Calculated properties

sapphire (Al2O3), La(Al)–Y(Al) complex, charge -1, spin 1/2, about C1 symmetry, nucleus: Al with 6 O at 1.80 to 1.99 Å, 4.72 Å from the atom with the most spin
functional: HSE06 hybrid DFT
remark: the isotropic part lacks core polarization
principal ²⁷Al hyperfine value (smallest in size): 48.8 MHz
principal ²⁷Al hyperfine value (middle in size): 48.9 MHz
principal ²⁷Al hyperfine value (largest in size): 53.5 MHz

Co (space group Fm-3m), atomic N adsorbate on the (111)-oriented surface, unreconstructed, with the B step (close-packed, with a triangular microfacet), on the vicinal (332) surface with terraces 11.3 Å wide, one N per 7.3 Å of step, with N at the step, in an fcc hollow, bonded to 2 Co of the step's edge and 1 Co of the terrace
functional: DFT (PBEsol)
remark: not checked against measurements; on a coarse k-mesh; may be a saddle
energy above its best site at the step: 0.20 eV

monoclinic HfO2, C(O)–Lu(Hf) complex, charge 0, spin 1/2, on the O site with 3 Hf at a mean 2.08 Å, about C1 symmetry, nucleus: Hf with 6 O at 2.07 to 2.27 Å and 1 C at 2.22 Å, 2.22 Å from the atom with the most spin
functional: r2SCAN on HSE06 geometries
net spin on the atom (in its Voronoi cell): 0.012 electrons

2H-AlN, B(Al)–Ca(Al) complex, charge 0, spin 1/2, about Cs symmetry, nucleus: N with 4 Al at 1.87 to 1.89 Å, 2.9 Å from the atom with the most spin, mean of 2 alike
functional: HSE06 hybrid DFT
net p spin on the atom (in its PAW sphere): 0.032 electrons

a-SiO2 (4.1 OH/nm²), band of the bend of OH bonded to Si (the highest in wavenumber of 3 such; one mode per cell) at the reacting site before the step O-H* + SiMe3(NC4H8) → O-SiMe2(NC4H8)* + CH4, 1.5 nm² cell
functional: rev-vdW-DF2
remark: not checked against measurements; one small patch, and a learned potential made the glass
infrared intensity (per cell, field normal to the surface): 14 km/mol

amorphous In-Zn mixed oxide with a molar In-to-Zn ratio of 1:3, O atom (bonded to 2 In and 2 Zn; 2.65 Å from the defect) at interstitial H (charge -1; as H on metal; nearest metals Zn at 1.7 Å, Zn at 1.8 Å, Zn at 2.4 Å, Zn at 3.0 Å and Zn at 3.3 Å)
functional: LAK on r2SCAN geometries
remark: such values missed their lab check; a learned potential made the glass; it may ionize in a larger cell; usually not the lowest form at this charge
quadrupole coupling C_Q of ¹⁷O: -2.38 MHz

IrSi (space group Pnma), interstitial Mn
functional: PBEsol on r2SCAN geometries
remark: not checked against measurements
solution energy (against bulk Mn): 1.64 eV

Sc2O3 glass, reaction Sc-O + HF → Sc-F + H-O of one molecule with one Sc-O bond, at one 2.45 Å bond picked as typical, with the attacked Sc bonded to 7 O, and the leaving O to 5 Sc at angles of 89°, 89°, 92° and 155° to the bond, in the product
functional: r2SCAN+rVV10
remark: a learned potential made the glass; other bonds change too; the molecule falls apart with no barrier; the attacked bond doesn't fully break
Bader charge of the attacked Sc: 2.06 e
Bader charge of the leaving O: -1.39 e
Bader charge of the molecule's F: -0.85 e
Bader charge of the transferred H: 0.62 e